DFT results

one In atom on free-standing monolayer 1H-WSe2 with a vacancy of one W and all its six Se neighbours by rev-vdW-DF2 on r²SCAN+rVV10 geometries (remark: the same calculation in r2SCAN+rVV10 missed its lab check; the empty opening is metastable) → E<sub>sheet</sub> + E<sub>free</sub> atom − E<sub>sheet</sub>+atom at the most stable site 5.43 eV, ΔE at the most stable site, relative to an adatom on the defect-free sheet -4.72 eV
bare ruthenium(0001), reaction Ru(EtCp)(dmpd) → C14H19Ru* + H* (by C-H scission; Ru(EtCp)(dmpd) = (2,4-dimethylpentadienyl)(ethylcyclopentadienyl)ruthenium) at a full inhibitor layer of acetic acid (bound by AcOH → C2H3O2* + ½ H2; 7.6 per nm²), 10 Pa gas pressure, 1.57 nm² cell by transition-state theory on r²SCAN+rVV10 (remark: not checked against measurements; from a constrained structure, not a true saddle; the inhibitors move aside, over an unknown barrier; with estimated vibrations) → Arrhenius activation energy of the reaction from the adsorbed state at 250 °C 3.41 eV, log10(A / s⁻¹) for the reaction from the adsorbed state at 250 °C 14.0, log k (base 10, k in s⁻¹) for the surface reaction from the adsorbed state at 250 °C -18.9, log10 of the reactive uptake coefficient at 250 °C -33.9
amorphous SiO2 on amorphous InGaZnO4, Si atom (bonded to 4 O at 1.60 to 1.67 Å; 4.2 Å from the defect's centre; 1.1 Å into the amorphous SiO2 from the interface) at an O vacancy with added N (charge +4; spin moment 1 μB; 0.4 Å into the amorphous SiO2 from the interface) in a stack by HSE (remark: one small model of the interface; includes a wider rearrangement of the stack; atoms move off their sites; the passivant doesn't stay bonded at the defect) → Si IAO charge (ground state) 1.78 e
the reaction MoO2Cl2* + Si* → MoO2Cl* + SiCl* on Si-terminated tetragonal MoSi2(112) precovered with 16.9 Si per nm², 1.24 nm² cell by RPBE//rev-vdW-DF2 (remark: the surface itself rearranges; the layer rearranges into a lower form than its reference; the layer has a lower arrangement that the search missed; the barrier may be too low, as DFT didn't follow the whole path; DFT didn't follow the whole path) → activation energy E<sub>a</sub> (reference: reactants adsorbed separately) 0.77 eV